Computed values

When Co at the Σ5 (210)[001] symmetric tilt grain boundary in bcc Nb (one solute atom per 0.98 nm²) is calculated with r2SCAN (remark: not checked against measurements; the two sides sheared, so it depends on the coverage), the surface segregation energy from a substitutional site in bulk Nb, solute at its most stable site on either fracture surface (negative if bound) is -0.08 eV.
When perovskite-phase CaTiO3 with Zr occupying 6 of the Ti sites in 8 formula units (one SQS supercell relaxed to zero stress, P21 symmetry, pseudocubic a ≤ b ≤ c) is calculated with r²SCAN+rVV10 (remark: not checked against measurements; includes local shifts around the defects), the average polar displacement of Ti along a is 0.000 Å, the b component of the average Ti polar displacement is 0.000 Å and the average polar displacement of Ti along c is 0.124 Å.
When a free-standing 1.23 nm diameter [10-10] nanowire of hexagonal TaN in P-6m2 (56-atom Ta28N28 repeat unit) is calculated with r2SCAN (remark: this method missed its lab check on elements' work functions; magnetic here, unlike the bulk, perhaps spuriously), the Φ is 4.08 eV.
When an O atom (bonded to 2 In, 1 Ga and 1 Zn; 3.03 Å from the defect) at an O vacancy holding two H (charge +2; as one H on metal and a hydroxyl; the missing O was bonded to 2 In and 1 Ga; nearest metals Ga at 1.9 Å, In at 2.0 Å, In at 2.3 Å, Ga at 3.3 Å and Zn at 3.6 Å) in a-InGaZnO4 (cooling rate 3 K/ps) is calculated with HSE06 on r²SCAN geometries (remark: such values missed their lab check; a learned potential made the glass; the sign means little, as η is near 1), the ¹⁷O quadrupole coupling constant (C_Q) is -2.64 MHz.
When S on Si's site in diamond cubic Si in Fd-3m (charge +1, spin 1/2, about C3v symmetry, nucleus: Si with 3 Si at 2.35 Å and 1 S at 2.45 Å, with the most spin, mean of 3 alike) is calculated with DD-PBE0 on HSE06 geometries (remark: the isotropic part lacks core polarization), the Fermi-contact hyperfine coupling a for silicon-29 is -24.1 MHz and the anisotropic ²⁹Si hyperfine constant b (A∥ = a + 2b) is -12.0 MHz.
When an N atom (bonded to 1 Al at 2.06 Å and 4 Ti at 2.08 to 2.16 Å; bonded to the added Al; in the electrode's outer plane) at Al on Ti's site (0.3 Å outside the electrode's outer plane) in a stack of a-HfO2 between two TiN(001) contacts is calculated with r²SCAN ΔSCF (remark: atoms' shifts narrowly missed their lab check; one small model of the interface; the stack has a lower, rebuilt form), the ΔBE (N 1s, same atom, with defect minus without) is -0.22 eV.
We ran RPBE ΔSCF on r²SCAN+rVV10 geometries on a Cl atom (bonded to 3 Mo of the surface; one of 3 alike) of reacted PCl3 (split into P (on Mo) and 3 × Cl (on Mo)) on clean Mo(110) surface (coverage = 0.89/nm2) (remark: not checked against measurements; other products may be lower) and found that its Cl 2p3/2 XPS chemical shift referenced to Cl bonded to P in the free PCl3 molecule after addition of the adsorbate-free surface's work function is -2.50 eV.
We ran optB86b-vdW on a 5-layer stack of WS2 in AbA CaC AbA BaB AbA stacking (sites lettered from the bottom, anions in capitals) (remark: not checked against measurements) and found that its distance between neighboring atomic planes at the interface of layers 1 and 2 from the bottom is 3.068 Å, its distance between neighboring atomic planes at the interface of layers 2 and 3 from the bottom is 3.066 Å, its distance between neighboring atomic planes at the interface of layers 3 and 4 from the bottom is 3.075 Å and its distance between neighboring atomic planes at the interface of layers 4 and 5 from the bottom is 3.077 Å.
When a Te-on-As substitution in ZB GaAs is calculated with r2SCAN, the tellurium Bader net charge at a total defect charge of +1 is -0.55 e.
When the reaction O-[C3H9Si]* + Ru(acac)2(CO)2 → O-Ru(acac)(CO)2* + [C3H9Si]acac (Ru(acac)2(CO)2 = bis(acetylacetonato)dicarbonylruthenium) at a full inhibitor layer of (dimethylamino)trimethylsilane (bound by SiMe3(NMe2) + H* → SiC3H9* + C2H7N; 0.7 per nm²) on methylated amorphous SiO2 with 2.8 Si-CH3/nm² and 1.4 OH/nm² (model of SiOCH) (1.45 nm² periodic slab model) is calculated with ωB97M-V//r²SCAN+rVV10 (remark: not checked against measurements; one patch of a glass that a learned potential made; the slab may have a lower form), the transition-state energy relative to the separated reactants is 2.14 eV, the barrier height measured from the adsorbed state is 3.18 eV, the reaction energy with the products still adsorbed, referenced to the separated reactants is 1.67 eV and the reaction energy between isolated reactants and isolated products is 1.78 eV.
We ran transition-state theory on ωB97M-V//PBE0-D3(BJ) on the gas-phase reaction ZrCl4 + NH3 → ZrCl3(NH2) + HCl (remark: not checked against measurements; the saddle lies below the separated products; the barrier from the reactants' complex may be much higher) and found that its lg(k′/s⁻¹) at 200 °C and 100 Pa coreactant partial pressure, pseudo-first-order is -4.7, its lg(k′/s⁻¹) at 300 °C and 100 Pa coreactant partial pressure, pseudo-first-order is -3.2 and its lg(k′/s⁻¹) at 400 °C and 100 Pa coreactant partial pressure, pseudo-first-order is -2.2.
We ran r²SCAN+rVV10 on rev-vdW-DF2 geometries on an ordered monolayer of the thiol C6H6S (R-SH → RS* + ½ H2, R = phenyl) on bare Ag(111) surface (3.97 × 10¹⁴ molecules/cm², 2 per cell) (remark: not checked against measurements; without the metal adatoms that real thiolates bind) and found that its SAM formation energy per molecule vs the unfunctionalized surface and gas-phase precursor (negative if exothermic) is -1.18 eV.
We ran PBEsol ΔSCF on r²SCAN+rVV10 geometries on a Cl atom (bonded to Ga; accepting 2 H bonds from O; one of 3 alike) of intact adsorbed GaCl3 on hydroxylated α-Al2O3(0001) slab carrying 15.3 bridging OH groups per square nanometer of surface (coverage = 0.73/nm2) (remark: its lab check passed, but had no case like this) and found that its Cl 2p3/2 BE (vs. E_vac of the adsorbate-free surface, one-point calibration to experiment) is 203.76 eV.
When polar orthorhombic (Pca21) Hf0.5Zr0.5O2 with Gd on 6.25% of the cation sites and compensating vacancies on 1.56% of the O sites ((111) film at -2% biaxial strain, one quasi-random Hf15Zr15Gd2O63 cell) is calculated with r²SCAN+rVV10 (remark: not checked against measurements), the mean strain-clamped static permittivity, electronic plus ionic is 22.2, the κ along the surface normal of the film (static, fixed strain) is 23.0, the orientationally averaged ε_∞ is 4.85, the static dielectric tensor component ε_11 at fixed strain, with 1 along the long axis a is 19.2, the strain-clamped static dielectric constant ε_bb is 23.0 and the static dielectric constant parallel to the polarization axis c at constant strain is 24.5.
We ran r2SCAN on an O atom (bonded to 3 In and 1 Zn; 3.78 Å from the defect) at an O vacancy holding one H (charge +1; as H on metal; the missing O was bonded to 1 In, 1 Ga and 1 Zn; nearest metals Ga at 1.8 Å, In at 2.3 Å, Zn at 2.6 Å, Ga at 3.3 Å and Zn at 3.5 Å) in amorphous In-Ga-Zn oxide (In:Ga:Zn = 2:1:1) (remark: such values missed their lab check; a learned potential made the glass) and found that its ¹⁷O quadrupole coupling constant (C_Q) is -3.07 MHz and its η_Q is 0.32.
We ran rev-vdW-DF2 on the surface step CH3CC(ads) → CH2CC(ads) + H(ads) on CsCl-structured RuSi(110) with mixed Ru/Si termination (remark: not checked against measurements) and found that its surface reaction energy ΔE, each adsorbate in its own cell is 0.50 eV.
When cubic Pt7Cu in Fm-3m (r2SCAN lattice parameters and atomic positions) is calculated with r²SCAN + spin-orbit coupling + Boltzmann transport with a constant mean free path (remark: the same calculation in r2SCAN missed its lab check; the mean Hall coefficient's sign depends on the scattering that is assumed), the apparent carrier concentration from the magnitude of the mean Hall coefficient at 295 K is 97.6 ×10²² cm⁻³ and the μ_Hall/ℓ (T = 295 K, MFP ℓ in nm) is 0.108 cm²/(V s).
When the gas-phase dissociation BMe2(AsH3) → BMe2 + AsH3 is calculated with B2GP-PLYP-D3(BJ)//ωB97X-D3(BJ) (remark: not checked against measurements; the neutral has a lower form), the 0 K bond dissociation energy is 0.47 eV.
When the gas-phase dissociation PGMEA → CH3OCH2CH(O)CH3 + CH3CO (parent molecule: 1-methoxy-2-propyl acetate) is calculated with B2GP-PLYP-D3(BJ)//ωB97X-D3(BJ) (remark: not checked against measurements), the 0 K bond dissociation energy is 4.22 eV.
We ran transition-state theory on r²SCAN+rVV10 on one Xe atom in P-doped silica glass (PSG, atomic P/Si = 1/8, Si32P4O74 supercell) (at one supercell's bottleneck, ringed by 9 Si, 1 P and 10 O atoms and centred 2.21 Å from the nearest atom of the empty host, with a closest Xe–O contact of 2.89 Å) (remark: not checked against measurements; the glass is a bond-switching model; uncertain by an order of magnitude or more; a real film may be far more permeable) and found that its base-10 logarithm of the gas permeability of that cell in mol/(m·s·Pa) at 25 °C in the dilute limit is -53.9, its base-10 logarithm of the gas permeability of that cell in mol/(m·s·Pa) at 200 °C in the dilute limit is -39.4, its base-10 logarithm of the gas permeability of that cell in mol/(m·s·Pa) at 400 °C in the dilute limit is -32.0 and its base-10 logarithm of the gas permeability of that cell in mol/(m·s·Pa) at 900 °C in the dilute limit is -24.5.
When the elementary step HCOOH* + * → HCOO* + H* on Ir(211) is calculated with RPBE//rev-vdW-DF2, the reaction barrier measured from the adsorbed reactant is 0.20 eV and the energy of the activated complex relative to the reactant in the gas phase is -0.27 eV.
We ran HSE06 on r²SCAN+rVV10 geometries on vacancy-compensated Si-doped rocksalt Al0.67Sc0.33N (Si on 18.8% and vacancies on 6.25% of all cation sites) (unstressed, disorder represented by a single Al20Sc16Si9N48 quasirandom cell) (remark: the same calculation in r2SCAN+rVV10 missed its lab check) and found that its relative energy with respect to the wurtzite phase is 176.9 meV per formula unit.
When a pair of neutral Cr and Ag atoms in vacuum (lowest electronic state obtained, classical binary collision, repulsive part of the potential only, energy in the centre-of-mass frame) is calculated with scalar-relativistic LDA (remark: not checked against measurements), the cross section for momentum transfer at an energy of 100 eV is 4.02 Å², the cross section for momentum transfer at an energy of 300 eV is 2.49 Å², the cross section for momentum transfer at an energy of 1000 eV is 1.38 Å² and the cross section for momentum transfer at an energy of 3000 eV is 0.730 Å².
We ran scalar-relativistic LDA on a pair of neutral Re and Pt atoms in vacuum (b = 0 trajectory on the lowest electronic state found, as a function of relative translational energy) (remark: not checked against measurements; lacks spin-orbit coupling, which matters here) and found that its turning-point distance for a collision energy of 1 eV is 1.777 Å, its turning-point distance for a collision energy of 3 eV is 1.725 Å, its turning-point distance for a collision energy of 10 eV is 1.606 Å, its turning-point distance for a collision energy of 30 eV is 1.442 Å and its turning-point distance for a collision energy of 100 eV is 1.219 Å.